First-principles data

| Formula | Space group | Case | Theory | Remark | Poisson's ratio ν<sub>H</sub> in the Hill approximation | Polycrystalline longitudinal sound velocity [km/s] | Transverse elastic wave velocity in the polycrystal [km/s] | Elastic-constant Debye temperature T<sub>D</sub> [K] | experiment |
|---|---|---|---|---|---|---|---|---|---|
| Pt<sub>2</sub>CuGa | No. 65 | - | r2SCAN | - | 0.352 | 4.418 | 2.110 | 293.3 | - |
| Fe<sub>9</sub>Zn<sub>2</sub>Cd | No. 65 | - | PBEsol | doubtful | 0.272 | 5.909 | 3.309 | 485.9 | - |
| ZnTiF6 | Fm-3m | - | PBEsol | - | 0.333 | 6.564 | 3.288 | 449.2 | - |
| zinc-blende cadmium telluride | - | P = 4 GPa | PBEsol | - | 0.405 | 3.477 | 1.389 | 148.2 | CdTe (F-43m) at ambient pressure: Poisson's ratio 0.4, Debye temperature 160 K (calorimetric, limit T to 0 K); CdTe (zincblende, F-43m) at ambient pressure: longitudinal speed of sound 3.35 km/s, transverse speed of sound 1.7 km/s (300 K) |
| Li<sub>6</sub>NO<sub>5</sub>I | No. 216 | - | vdW-DF2 | - | 0.241 | 5.881 | 3.435 | 503.8 | - |
| Cu<sub>3</sub>AsSe<sub>4</sub> | No. 215 | - | PBEsol | - | 0.370 | 4.189 | 1.902 | 231.4 | Cu3AsSe4 (I-42m): longitudinal speed of sound 3.5 km/s (298 K, ultrasound), transverse speed of sound 2.1 km/s (298 K, ultrasound); Cu3AsSe4 (sphalerite, F-43m): Debye temperature 169 K |
| barium aluminum niobate (Ba<sub>2</sub>AlNbO<sub>6</sub>) | No. 225 | - | PBEsol | - | 0.250 | 6.913 | 3.990 | 568.4 | - |
| FeCu<sub>5</sub>Pt<sub>2</sub> | No. 139 | - | PBEsol | not the ground state | 0.331 | 4.855 | 2.442 | 352.2 | - |